Formula & Case & Method & Mean Si-Br bond length [Å] & Mean Si-C bond length [Å] & Mean Si-Si bond length [Å] & Shortest intermolecular H-H contact [Å] & Shortest intermolecular Br-H contact [Å] & Shortest intermolecular Br-C contact [Å] \\
\hline
solid C8H18Br4Si2 (SMILES CC(C)(C)[Si](Br)(Br)[Si](Br)(Br)C(C)(C)C) & molecular solid, P-1, 1 f.u. per primitive cell & rev-vdW-DF2 & 2.259 & 1.909 & 2.371 & 2.35 & 3.01 & 3.65 \\